Simulation summary

compound, case, method, remark, mean length of the stretching bonds [Å], Cartesian force constant between the bond's two atoms (along the bond) [eV/Å²], share of the named motion in the band [%]
α-cristobalite SiO₂(101) slab bearing 4.9 single silanols (≡Si-OH) per square nanometer of surface, "band of the B-O stretch of O bonded to B and Si (mixed with the B-O stretch of O bonded to B and Hf; one mode per cell) at the reacting site after the step B-O-H* + HfCl4 → B-O-HfCl3* + HCl (earlier: BCl3 binds at O-H and loses Cl as HCl, then H2O replaces the grafted group's Cl with OH, releasing HCl (twice)), A_cell = 1.6 nm²", r²SCAN+rVV10, the product may have lower forms, 1.348, 30.7, 55